Simulation summary

1. clean Si(001)-2×1, with its top two layers of Ge, reaction Ge2H6(g) → GeH3* + GeH3* (dissociative adsorption; the two halves go to facing atoms of two dimer rows) at whichever two nearby dimer atoms give the lowest path (bare Ge and bare Ge), 2.36 nm² cell: transition-state theory on rev-vdW-DF2//r2SCAN+rVV10 (remark: r2SCAN+rVV10 missed its lab check on barriers) log10 r (r in s⁻¹ per free site), from the gas phase at 1 Torr and 400 °C -0.4, log10 r (r in s⁻¹ per free site), from the gas phase at 1 Torr and 600 °C 0.1, log10 r (r in s⁻¹ per free site), from the gas phase at 1 Torr and 800 °C 0.4, log10 r (r in s⁻¹ per free site), from the gas phase at 1 Torr and 1000 °C 0.7, log10 of the rate constant in s⁻¹ from the adsorbed state at 400 °C 7.0, log10 of the rate constant in s⁻¹ from the adsorbed state at 600 °C 8.2
2. Si(100)-(2×1) with H-Si-Si-H surface dimers, reaction Si-H* + HfCl4 → Si-HfCl3* + HCl (ligand exchange on a hydrogen-ended surface), 1.18 nm² supercell: transition-state theory on rev-vdW-DF2//r2SCAN+rVV10 (remark: not checked against measurements; the products lie above the transition state) log10 r (r in s⁻¹ per free site), from the gas phase at 1 Torr and 100 °C -15.1, log10 r (r in s⁻¹ per free site), from the gas phase at 1 Torr and 200 °C -11.5, log10 r (r in s⁻¹ per free site), from the gas phase at 1 Torr and 300 °C -9.2, log10 r (r in s⁻¹ per free site), from the gas phase at 1 Torr and 400 °C -7.5, log10 of the rate constant in s⁻¹ from the adsorbed state at 100 °C -8.4, log10 of the rate constant in s⁻¹ from the adsorbed state at 200 °C -3.8
3. H-covered InP(001)-2×2, reaction Si2H6(g) + H* → SiH3* + SiH4(g) (exchange with a surface group; the molecule's Si atom bonds to the surface group's H atom, and the rest of the molecule stays on the surface) at a surface P atom, one H on each dimer, 1.39 nm² cell: transition-state theory on RPBE//r2SCAN+rVV10 (remark: not checked against measurements) log10 of the barrier-crossing rate in s⁻¹ per vacant site from the gas phase at 400 °C and 1 Torr -11.8, log10 of the barrier-crossing rate in s⁻¹ per vacant site from the gas phase at 550 °C and 1 Torr -9.2, log10 of the barrier-crossing rate in s⁻¹ per vacant site from the gas phase at 700 °C and 1 Torr -7.3
4. otherwise Cl-covered Ge(001)-2×1, reaction Si3H8(g) → Si2H5* + SiH3* (dissociative adsorption) at the two atoms of one dimer (bare Ge and bare Ge), 2.56 nm² cell: transition-state theory on RPBE//r2SCAN+rVV10 (remark: r2SCAN+rVV10 missed its lab check on barriers; one fragment hasn't reached its own site) log10 r (r in s⁻¹ per free site), from the gas phase at 1 Torr and 300 °C -9.4, log10 r (r in s⁻¹ per free site), from the gas phase at 1 Torr and 400 °C -8.1, log10 r (r in s⁻¹ per free site), from the gas phase at 1 Torr and 500 °C -7.1
5. α-cristobalite SiO2(101) slab terminated by 4.9 single Si–OH groups per nm² of surface, etch step (*O)SiF3 + H2S(g) → *OH + SiF3(SH)(g) (H2S breaking the last Si-O back bond; once the site has reacted with 2 HF), cell area 1.63 nm²: transition-state theory on r2SCAN+rVV10 (remark: this method missed its lab check on barriers) log₁₀ of the barrier-crossing rate (s⁻¹ per free site) from the gas phase at 25 °C and 1 Torr -21.3, log₁₀ of the barrier-crossing rate (s⁻¹ per free site) from the gas phase at 250 °C and 1 Torr -11.6, log₁₀ of the barrier-crossing rate (s⁻¹ per free site) from the gas phase at 600 °C and 1 Torr -6.2, log10 of the rate constant in s⁻¹ for reaction from the adsorbed state at 25 °C -18.4, log10 of the rate constant in s⁻¹ for reaction from the adsorbed state at 250 °C -5.7, log10 of the rate constant in s⁻¹ for reaction from the adsorbed state at 600 °C 1.0
6. H-covered 4H-SiC(11-20), reaction CH3(g) + H* → CH4(g) (abstraction by a radical) at a surface Si atom, 1.07 nm² supercell: transition-state theory on r2SCAN+rVV10 (remark: this method missed its lab check on barriers) log10 r (r in s⁻¹ per free site), from the gas phase at 1 Torr and 1100 °C 3.8, log10 r (r in s⁻¹ per free site), from the gas phase at 1 Torr and 1350 °C 3.9, log10 r (r in s⁻¹ per free site), from the gas phase at 1 Torr and 1600 °C 4.1
7. NH2/NH-terminated β-Si3N4(0001) (6.0 and 6.0 nm⁻², respectively), etch step (*N)2(*NH)Si(NH2) + FNO(g) → (*N)2(*NH)SiF + NH2(NO)(g) (FNO replacing NH2), 1.50 nm² supercell: transition-state theory on rev-vdW-DF2//r2SCAN+rVV10 (remark: r2SCAN+rVV10 missed its lab check on barriers; a lower path may exist) log10 r (r in s⁻¹ per free site) from the gas phase at 1 Torr, 25 °C -7.8, log10 r (r in s⁻¹ per free site) from the gas phase at 1 Torr, 250 °C -4.3, log10 r (r in s⁻¹ per free site) from the gas phase at 1 Torr, 600 °C -2.3, log10 of the rate constant (s⁻¹) from the adsorbed state at 25 °C -2.8, log10 of the rate constant (s⁻¹) from the adsorbed state at 250 °C 3.2, log10 of the rate constant (s⁻¹) from the adsorbed state at 600 °C 6.4
8. bare amorphous InGaZnO4, etch step *In + *OH + HBr(g) → *In-Br + H2O(g) (HBr turning OH into H2O, with its Br going to In; once the site has reacted with 1 HBr), 1.16 nm² cell: transition-state theory on RPBE//r2SCAN+rVV10 (remark: not checked against measurements; one patch of a glass that a learned potential made; the reference surface relaxed to a lower form) log10 r (r in s⁻¹ per free site) from the gas phase at 1 Torr, 25 °C -0.3, log10 r (r in s⁻¹ per free site) from the gas phase at 1 Torr, 250 °C 0.7, log10 r (r in s⁻¹ per free site) from the gas phase at 1 Torr, 600 °C 1.4, log10 of the rate constant (s⁻¹) from the adsorbed state at 25 °C 7.6
9. clean Si0.25Ge0.75(001)-2×1, reaction SiH2Cl2(g) → SiHCl2* + H* (dissociative adsorption) at the two atoms of one dimer (bare Si and bare Si), 2.51 nm² cell: transition-state theory on rev-vdW-DF2//r2SCAN+rVV10 (remark: r2SCAN+rVV10 missed its lab check on barriers; one random arrangement of the alloy) log10 r (r in s⁻¹ per free site), from the gas phase at 1 Torr and 300 °C 1.7, log10 r (r in s⁻¹ per free site), from the gas phase at 1 Torr and 400 °C 1.6, log10 r (r in s⁻¹ per free site), from the gas phase at 1 Torr and 500 °C 1.6, log10 of the rate constant in s⁻¹ from the adsorbed state at 300 °C 10.0, log10 of the rate constant in s⁻¹ from the adsorbed state at 400 °C 10.3, log10 of the rate constant in s⁻¹ from the adsorbed state at 500 °C 10.5
10. clean m-HfO2(-111), etch step CHF3(g) → CF2 (near the surface, with no covalent bond to it) + F (on 1 Hf) + H (on 1 O) (CHF3 breaking its C-F bond), 1.31 nm² supercell: transition-state theory on HSE06-D3(BJ)//r2SCAN+rVV10 (remark: not checked against measurements; a lower path may exist) log10 r (r in s⁻¹ per free site) from the gas phase at 1 Torr, 25 °C -5.9, log10 r (r in s⁻¹ per free site) from the gas phase at 1 Torr, 250 °C -2.6, log10 r (r in s⁻¹ per free site) from the gas phase at 1 Torr, 600 °C -0.5, log10 of the rate constant (s⁻¹) from the adsorbed state at 25 °C -3.9, log10 of the rate constant (s⁻¹) from the adsorbed state at 250 °C 3.4, log10 of the rate constant (s⁻¹) from the adsorbed state at 600 °C 7.4